Computed values

crystal & space group & case & theory & remark & result \\
\hline
Sc$_3$PO$_7$ & R3m & - & SevenNet-0 (machine-learned potential) & - & C44 45.64 GPa; highest Gamma-point phonon wavenumber of the calculated cell 984.1 1/cm; Poisson's ratio from the Hill-averaged bulk and shear moduli 0.380; longitudinal acoustic velocity (polycrystalline average) 6.886 km/s; polycrystalline transverse sound velocity 3.025 km/s; elastic Debye temperature θ$_D$ 427.1 K \\
Li2PtH4 & I4/mmm & - & PBEsol & - & ε$_∞$ (isotropic average) 4.815; mean long-wavelength refractive index 2.194 \\
(110) GeSiO$_4$ surface & C222$_1$ & 15.2 Å slab & PBE & - & average nearest-neighbor distance 1.653 Å; slab thickness between the outermost nuclei 14.09 Å; shortest interatomic contact 1.610 Å \\
AlGaInP$_3$ & Cm & neutral aluminum-on-phosphorus antisite defect (Al$_{P}$) (next to 2 Al, 1 Ga and 1 In), 36 atoms/cell & PBE & - & average outward movement of the atoms coordinating the defect site 0.128 Å; maximum host-atom displacement 0.192 Å \\
(001) FeSi-type AlPt surface & - & 9.8 Å slab & PBEsol & - & work function Φ 4.5 eV \\
GaInSe$_2$ & - & freestanding sheet & HSE06 & - & calculated VBM–CBM gap 2.6 eV \\
Al$_2$TeSe & - & arsenic at the tellurium position (As$_{Te}$) (site 3 of 3) in a sheet, x_As = 16.7% & PBE & - & E$_{vac}$ − E$_{VBM}$ 5.2 eV \\
(110) Ni$_2$Pt$_3$Co surface & P4/mmm & 3.8 Å slab & LDA & - & density of electronic states g(E) within roughly 0.2 eV on either side of the Fermi level 1.605 states/eV per atom; spin polarization near E$_F$ -59.92 %; maximum local spin moment 1.984 μ_B \\
(010) CoCdF$_4$ surface & Cmmm & 6.9 Å slab & RPBE & - & magnetization M 0.5 Bohr magnetons per atom \\
TiSiC$_2$ & P6$_3$mc & antimony at the silicon position (Sb$_{Si}$), x_Sb = 25% & PW91 & - & calculated largest E$_g$ near the Fermi energy 0.374 eV; calculated energy gap between occupied and unoccupied states 0.000 eV \\
Zn$_3$Mg$_4$O$_7$ & C2/m & neutral zinc vacancy (V$_{Zn}$) (site 2 of 2), 56 atoms/cell & r²SCAN+D4 & doubtful: the moment doesn't fit the electron count, so bands are partly filled on this k-mesh & total magnetic moment per cell 0.667 μ_B; maximum local spin moment 0.137 μ_B \\
SrCa2AsBr3 & P4/mmm & - & LAK & - & volume per atom 32 Å3/atom \\
rhodium ditelluride (RhTe$_2$) & Pa-3 & neutral tellurium vacancy (V$_{Te}$), 24 atoms/cell & r2SCAN & - & density of electronic states g(E) within roughly 0.4 eV on either side of the Fermi level 0.586 states/eV per atom \\
(100) Al$_6$VY surface & I4mm & 6.0 Å slab & PBEsol & - & density of electronic states g(E) within roughly 0.2 eV on either side of the Fermi level 0.715 states/eV per atom \\
Bi$_6$Se$_2$STe$_6$ & - & freestanding sheet & PBEsol & doubtful: the cell and its end members may not have kept one structure & mixing energy relative to isostructural Bi$_2$SeTe$_2$ and Bi$_2$STe$_2$ sheets 2.286 meV atom⁻¹ \\
Ta$_4$SiC$_3$ & Pm-3m & - & PBE & doubtful: the cell and its end members may not have kept one structure & ΔE$_{mix}$ vs. Fm-3m TaC and Fm-3m TaSi 365.5 meV atom⁻¹ \\
VZr2NbO8 & I-4 & - & PBEsol & - & E$_{form}$ -3.0 eV/atom \\
bcc molybdenum & - & tantalum substitutional (Ta$_{Mo}$), x_Ta = 3.12% & PBE & doubtful: differences from other cells or methods may come from unequal k-meshes, smearings or other settings & density of electronic states g(E) within roughly 0.4 eV on either side of the Fermi level 0.629 states/eV per atom \\
Y2ScAlO6 & R-3 & - & MACE-MPA-0 (machine-learned potential) & - & volume per atom 12 Å3/atom \\
K2PtH4 & I4/mmm & (100) surface, 5.7 Å film & PBE0@PBE & - & electron affinity 1.1 eV \\
CoNiSi4 & P4/mmm & As substituting for Si, under -1% of biaxial strain in the (001) plane, 25% As & PBEsol & - & density of electronic states g(E) within roughly 0.4 eV on either side of the Fermi level 0.313 states/eV per atom \\
Mo$_4$SSe$_3$Te$_4$ & P3m1 & tantalum at the molybdenum position (Ta$_{Mo}$) (next to 6 Te), 1 in every 16 substituted & optB88-vdW & doubtful: the moment doesn't fit the electron count, so bands are partly filled on this k-mesh & calculated energy gap between occupied and unoccupied states 0.000 eV \\
In3AsSb2 & Imm2 & (010) surface, 20.3 Å film & revTPSS & - & electron affinity 4.4 eV \\
(10-10) Ca$_2$BaF$_6$ surface & P-3m1 & 10.5 Å slab & PBEsol & - & specific surface energy 0.5 J/m2 \\